r2SCAN on HSE06 geometries run on sapphire (Al2O3), germanium-oxygen pair (Ge_{Al}–O_{i}), defect charge 0, electron spin 1/2, point symmetry ~C1 (remark: this charge is never the stable one) finished: net unpaired spin on all aluminum atoms combined = -0.01 electrons, net unpaired spin on all germanium atoms combined = -0.01 electrons, net unpaired spin on all oxygen atoms combined = 1.02 electrons
harmonic transition-state theory on rev-vdW-DF2 run on reaction Rh(MeCp)(chd)* → Rh(MeCp)* + chd* on Rh(211) precovered with 1.7 (MeCp) per nm², 1.78 nm² cell, chd: 1,3-cyclohexadiene (remark: this method missed its lab check on clean surfaces' barriers; an adsorbed state may be short-lived; the layer has a lower arrangement that the search missed; DFT didn't follow the whole path; may be too fast, as any rise to the separated fragments isn't counted) finished: log₁₀ of the forward rate constant k_f (s⁻¹) at 200 °C = -3.1, log₁₀ of the forward rate constant k_f (s⁻¹) at 300 °C = -0.3, log₁₀ of the forward rate constant k_f (s⁻¹) at 400 °C = 1.6
r2SCAN+rVV10//rev-vdW-DF2 run on ZrHCl3 on Al-terminated D0₂₃-ZrAl3(110) (remark: the same calculation in rev-vdW-DF2 missed its lab check) finished: formation energy with Zr(s), HCl(g) and H2(g) as reference states = -6.90 eV
r2SCAN+rVV10 run on NH2/NH-terminated β-Si3N4(0001) (6.0 NH2 nm⁻², 6.0 NH nm⁻²), band of the Si-N stretch of NH2 bonded to Si (mixed with the rock of CH3 bonded to Si; one mode per cell) at the reacting site after the step N-H* + SiMe3Cl → N-SiMe3* + HCl, 1.5 nm² supercell (remark: not checked against measurements; the product may have lower forms) finished: surface-normal component of the infrared intensity per cell = 9.4 km/mol
LAK on r2SCAN geometries run on amorphous GaZnO_x (Ga/Zn = 1/1), O atom (bonded to 1 Ga and 2 Zn; 2.05 Å from the defect) at interstitial H (charge -1; as a hydroxyl; nearest metals Zn at 2.4 Å, Zn at 2.5 Å, Ga at 2.6 Å, Ga at 2.8 Å and Zn at 3.0 Å) (remark: such values missed their lab check; a learned potential made the glass; metals trap two of the electrons; includes a lasting rearrangement of the glass) finished: ¹⁷O quadrupole coupling C_Q (eQV_zz/h) = 4.60 MHz
harmonic transition-state theory on r2SCAN+rVV10//rev-vdW-DF2 run on surface reaction Ni(CH2CHCH2)2* → Ni(CH2CHCH2)(CH2CCH2)* + H* on nickel-terminated δ-Ni2Si(100) (axes b < a < c) precovered with 13.4 silicon atoms/nm², 1.05 nm² surface supercell (remark: the same calculation in rev-vdW-DF2 missed its lab check on clean surfaces' barriers; the barrier may be far too high, as the path may not begin at the reactant's lowest pose; the surface itself rearranges; DFT didn't follow the whole path; may be too fast, as any rise to the separated fragments isn't counted) finished: log10 of the probability of reaction per surface impingement from the gas at 300 °C = 0.0
r2SCAN ΔSCF run on rutile GeO2, gallium-silicon pair (Ga_{Ge}–Si_{Ge}), charge -1, atom: Si with 6 O at 1.75 to 1.86 Å, part of the defect (remark: such values missed their lab check; the frozen core may make Si's shifts 10 to 20% too large) finished: Si 2p binding energy minus that of silicon substituting for germanium in charge state 0 = -0.49 eV, initial-state component of the Si 2p XPS chemical shift, referenced to silicon substituting for germanium in the 0 charge state = -0.51 eV, final-state contribution to the Si 2p core-level shift relative to Si on the Ge site in charge state 0 = 0.02 eV
PBEsol ΔSCF on r2SCAN+rVV10 geometries run on OH-terminated m-HfO2(-111) (terminal OH: 2.3 nm⁻², bridging OH: 2.3 nm⁻²), Si atom (bonded to 2 H, and to O and Hf of the surface) of intact adsorbed SiH2, at a coverage of 0.76/nm² (remark: not checked against measurements) finished: Si 2p3/2 BE shift from Si with 2 bonded H neighbors in SiH2 vapor = -3.48 eV